Simulation summary

Formula, Symmetry, Functional, Remark, Frequency of the lowest Γ-point optical mode (negative values denote imaginary frequencies) [cm⁻¹]
Ga4InSb5, #44, PBEsol, -, 38.83
V2WMo2, R-3m, PBEsol, -, 179.9
Zn3Cu2PtHf3, #189, PET-MAD-S 1.6 (machine-learned potential), doubtful: it relaxed to a cell whose proportions differ from the given one's by over 8%, 91.41
Mg4AgIn5, P4/mmm, PET-MAD-S 1.6 (machine-learned potential), -, 20.41
AgYSrSe3, #11, SevenNet-l3i5 (machine-learned potential), -, 42.38
Nb2Ta2Ti, #12, PBEsol, -, 78.46
Zn2PdNb, #123, PBEsol, -, 124.1
TaAl6, I4/mmm, PBEsol, -, 54.37
AuRhNb, #107, PBEsol, -, 121.4
MoW4Ta2, #8, PBEsol, -, 94.79
Bi2Mg2Ba, #139, PET-OMAD-S (machine-learned potential), -, 54.98
FeMn2As, #216, PET-OMat-S (machine-learned potential), -, 206.8